Computed values

ordered Na0.5Li0.5Cl (P4/mmm)
functional: revPBE
remark: doubtful: it includes the strain energy of another functional's geometry
energy of mixing from LiCl and NaCl in the Fm-3m structure: 35.76 meV/atom